Simulation summary

r2SCAN+rVV10 run on InN(000-1) with co-adsorbed H on surrounding sites, reaction CH3* → CH3(g) (desorption of a radical) at a surface N atom, H on three top atoms in four, a neighbouring N bears H, 1.30 nm² cell (remark: not checked against measurements) finished: E_des = 3.52 eV